shandite SnInCo3S2, +1.5% biaxial strain in the (11-20) plane / HSE06 / calculated smallest direct gap 1.083 eV
PbAs2S4 in Pnma, at 3 GPa / mBJ / mean electron effective mass 0.34 m_e
K5Sr2P3 in Fmmm / PBE+D3(BJ) (remark: doubtful: it includes the strain energy of another functional's geometry) / formation energy -0.5 eV/atom
ZrCrN2 in P4/mmm / PET-OMat-S (machine-learned potential) / elastic constant C44 101.2 GPa / Poisson's ratio (Hill average) 0.242 / longitudinal speed of sound in a polycrystal 7.526 km/s / transverse speed of sound in a polycrystal 4.392 km/s / elastic Debye temperature 654.0 K
SbF3 in Pm-3m / r2SCAN / formation energy -2.4 eV/atom; vs experimental value: SbF3 (orthorhombic, Ama2): formation enthalpy = -915.5 kJ/mol (298 K)
Ta3CuO8 in Pmmn / SevenNet-l3i5 (machine-learned potential) / volume 14 Å³/atom
Zn3CdMgTe5 in R3m / PBEsol / hole mass (harmonic mean over directions) 0.229 m_e
Mo5W3N8 in P3m1, +3% biaxial strain in the (0001) plane / PBE / energy relative to the unstrained cell 29.83 meV/atom / mean in-plane stress, positive in tension 15.29 GPa
CdPdMgCa2 in Imm2, on the lattice of Ca2MgPdZn / PBEsol / mean distance to the nearest neighbour 2.843 Å / mean distance from the Cd site to its 3 nearest neighbours 2.796 Å
SnGe2Si3N8 in C2, -1% biaxial strain in the (001) plane / PBEsol (remark: doubtful) / hole mass (harmonic mean over directions) 1.299 m_e
ZrSc2As2Se2 in Pmmm, +3% biaxial strain in the (010) plane / LDA / density of states within about 0.2 eV of the Fermi level 0.448 states/eV per atom
Cu6V2O7 in P21/c / PBE+U / volume 13 Å³/atom